First-principles data

HfVF6 (Fm-3m) by r²SCAN+U => calculated band gap 3.07 eV
BaMgCrF7 (P21/c), (100) face by r²SCAN+U => surface energy 0.58 J/m²